Calculated properties

When O'3-sodium manganese dioxide is calculated with r²SCAN+U, the effective electron mass in the b direction is 0.78 m_0, the electron effective mass at 17° from the normal to the ab plane is 5.2 m_0 and the effective mass m_n* for electrons 17° away from the a axis is 13 m_0.

We ran HSE06 on Rb3GeSe3 (C2/m) and found that its calculated minimum direct band gap is 2.80 eV and its calculated band gap in the presence of spin-orbit coupling is 2.70 eV.

We ran r2SCAN on tetragonal LaCeAg2O2Te2 (P4mm) and found that its effective mass of conduction electrons within the a–b plane is 5.1 m_0.

When orthorhombic Nb2Ni3S8 (Pbam) is calculated with r2SCAN, the CBM effective mass is 0.78 m_0.

We ran HSE06 on monoclinic KLiBaCl4 (P21/m) and found that its calculated bandgap is 6.40 eV.

We ran r²SCAN+rVV10 on triclinic Ba(OH)Br·4H2O (P-1) and found that its ΔE_f is -1.37 eV/atom.

When monoclinic LaCO (C2/m) is calculated with r2SCAN, the m*_DOS (electrons) is 3.9 m_0, the effective density of states for electrons at T = 300 K is 1.9e+20 cm^-3, the energy separation between the two lowest conduction bands is 0.73 eV, the effective hole mass is 2.0 m_0, the hole DOS mass m_dh is 3.9 m_0 and the valence-band effective DOS at 300 K is 1.9e+20 cm^-3.

When YScPt2 (P21/m) is calculated with r2SCAN, the C11 is 191 GPa, the C12 is 93.8 GPa, the C13 is 89.0 GPa, the C22 is 184 GPa, the C23 is 107 GPa and the C33 is 124 GPa.

When cubic HfIrCuSn (F-43m) is calculated with r2SCAN (remark: elastically unstable), the C11 is 176 GPa, the C12 is 184 GPa and the C44 is 81.1 GPa.

When monoclinic La3YFe4O12 (Pm) is calculated with r²SCAN+U, the largest sphere-integrated spin magnetic moment is 3.93 μ_B, the mean spin splitting ⟨ΔE_s⟩ of the filled bands (topmost 1 eV) is 0.012 eV, the splitting between spin-up and spin-down bands averaged over the bottom 1 eV of empty states is 0.005 eV and the relative energy of the lowest-lying non-altermagnetic spin structure (lowest altermagnet taken as zero) is 30 meV per magnetic atom.

We ran r2SCAN on triclinic Au5Si (P1) and found that its bare Drude plasma energy is 4.63 eV, its smallest principal value of unscreened ħω_p is 4.01 eV, its plasmonic figure of merit −ε′/ε″ at 633 nm is 0.38, its total solar absorptance of an opaque surface is 36 %, its visible transmittance T_vis at a film thickness of 10 nm is 22 % and its energy width ΔE of the hyperbolic window is 0.00 eV.

When orthorhombic LiCmTi2O6 (Pmc21) is calculated with r2SCAN, the largest sphere-integrated spin magnetic moment is 6.38 μ_B, the mean spin splitting ⟨ΔE_s⟩ of the filled bands (topmost 1 eV) is 0.013 eV, the splitting between spin-up and spin-down bands averaged over the bottom 1 eV of empty states is 0.012 eV and the relative energy of the lowest-lying non-altermagnetic spin structure (lowest altermagnet taken as zero) is 0.0 meV per magnetic atom.

We ran r2SCAN on tetragonal Y2RuIr3Ga4 (P-4m2) and found that its distance between the nearest iridium and gallium atoms is 2.43 Å, its distance between the nearest ruthenium and gallium atoms is 2.46 Å and its distance between the nearest yttrium and ruthenium atoms is 3.09 Å.

We ran r²SCAN+rVV10 on orthorhombic Sn2GeSe3 (Immm) and found that its ΔE_f is -0.33 eV/atom.

When orthorhombic Sc3Ge5 (Fdd2) is calculated with r2SCAN, the average Bader volume per Sc atom is 11.8 Å3 and the average Bader volume per Ge atom is 22.8 Å3.

We ran r2SCAN on Na2SnGeO4 (Pmn21) and found that its m*_DOS (electrons) is 1.2 m_0, its effective density of states for electrons at T = 300 K is 3.2e+19 cm^-3, its energy separation between the two lowest conduction bands is 0.00 eV, its effective hole mass is 0.98 m_0, its hole DOS mass m_dh is 5.2 m_0 and its valence-band effective DOS at 300 K is 3e+20 cm^-3.